DFT results

## monoclinic Ru3Co (0 0 1) surface (space group C2/m), slab thickness = 9.1 Å
PBEsol results
remark: doubtful
magnetic moment per atom: 0.3 μB per atom